Computed values

When La2ScGaO6 (C2/m) (constrained to the La2ScAlO6 lattice) is calculated with DFT-HSE06, the mean distance to the nearest neighbour is 2.043 Å and the mean distance from the Ga site to its 6 nearest neighbours is 1.960 Å. When MnPdP (P-62m) (120° magnetic order) is calculated with HSE12s, the calculated band gap is 0.0 eV. We ran DFT-r2SCAN on Mn3Au5 (Cmmm) (at 6 gigapascals) and found that its density of states within about 0.2 eV of the Fermi level is 0.436 states/eV per atom, its spin polarisation near the Fermi level is -40.47 % and its largest spin moment on one atom is 4.330 μB. We ran PET-OMAD-S (machine-learned potential) on Hf2MoPt (P4/mmm) (remark: without LO-TO splitting) and found that its highest zone-center phonon is 191 cm-1. When Ti3Sn (Pm-3m) is calculated with DFT-r2SCAN, the volume is 18 Å³/atom. When Te2O3F2 (P-1) (+2.4% [100] uniaxial strain) is calculated with HSE06+D3(BJ), the onset of strong absorption (10 per μm) is 4.966 eV, the reflectance at 589 nm is 11.58 %, the refractive index at 589 nm is 2.031, the extinction coefficient at 589 nm is 0.000, the refractive index at 193 nm is 2.182 and the extinction coefficient at 193 nm is 1.133. When In3GaS4Te2 (Cm) is calculated with DFT-r2SCAN, the formation energy is -0.6 eV/atom. We ran evGW@r2SCAN on sulfur dioxide (SO2) (Aea2) (at 0.5 gigapascals) and found that its calculated band gap is 7.8 eV. When CBrN (Pmmn) is measured, the formation enthalpy is 33.58 kcal/mol, or 0.4854 eV/atom (298 K). When CBrN (Pmmn) is calculated with RPA@r2SCAN, the formation energy is 0.4 eV/atom. As measured, CoFe (Pm-3m) has a saturation moment per atom of 2.35 μB (CsCl type (B2), atomically ordered). We ran DFT (LDA) on B2 CoFe and found that its magnetic moment is 2.1 μB/atom. We ran DFT-r2SCAN on Sr3BiO6 (R-3) (+1% [0001] uniaxial strain, lateral dimensions fixed) (remark: doubtful: the average over energy may be far from the value at the Fermi level itself, and can even change the other way) and found that its density of states within about 0.2 eV of the Fermi level is 1.183 states/eV per atom. We ran PET-OMat-S (machine-learned potential) on BaYCu2Pb2 (P-3m1) and found that its volume is 27 Å³/atom. When selenium dioxide (SeO2) (P212121) is calculated with HSE06+D3, the calculated band gap is 4.8 eV. We ran AM05 on Ti2MoGe2 (P4/mbm) and found that its volume is 15 Å³/atom. In experiments on Pt0.7Ni0.3 (alloy, Fm-3m), the formation enthalpy is -0.07502 eV/atom (298 K, solid solution, from solid Pt and Ni). When Pt7Ni3 (C2/m) (FM spin arrangement) is calculated with DFT-PBEsol, the formation energy is -0.1 eV/atom. We ran DFT-PBEsol on Sc5Ag4In (P4/mmm) (biaxially strained by +1.5% in the (001) plane) and found that its density of states within about 0.2 eV of the Fermi level is 0.886 states/eV per atom, its energy relative to the unstrained cell is 2.463 meV/atom and its mean in-plane stress, positive in tension is 1.411 GPa.